Simulation summary

Crystal, Space group, Method, Volume [Å³/atom]
NiPt2, "Pnma, orthorhombic", r²SCAN, 14.0
ThCr2Si2-type BaCo2As2, I4/mmm, r²SCAN, 19.8